First-principles data

| compound | space group | case | functional | remark | heat of formation [eV/atom] | experiment |
|---|---|---|---|---|---|---|
| cubic BaZrO3 | - | relaxed from P4/mbm | rSCAN | doubtful: it includes the strain energy of another functional's geometry | -3.6 | formation enthalpy = -423.2 kcal/mol (298 K) |
| Ta3WAs4 | P-1 | - | MACE-MPA-0 (machine-learned potential) | - | -0.3 | - |